LDA run on V₂Hf₃CN₄ (R3̄m) finished: density = 11.58 g/cc, average nearest-neighbor distance ⟨d_NN⟩ = 2.147 angstrom, cell length a = 3.075 angstrom, unit cell dimension c = 37.06 angstrom, average distance from the Hf site to its 6 nearest neighbors = 2.201 angstrom
mBJ run on AgGaSSe (Cc) finished: average electron effective mass = 0.21 m0